B3LYP-D4/C-PCM with 12 explicit outer waters predicts that the aqueous [Al(NH2OH)(OH)(H2O)4]²⁺ ion (octahedral, singlet, ligand bound by 1 O on N, protonated at amine N; ligand, in any protonation state: hydroxylamine) has a mean bond length from Al to the ligand's O on N of 1.897 Å, an average Al–OH bond length of 1.823 Å, an average Al–OH₂ bond length of 1.949 Å, a number of hydrogen bonds donated to outer-sphere water molecules of 10 and a number of hydrogen bonds donated to the solute by outer-shell water molecules of 4.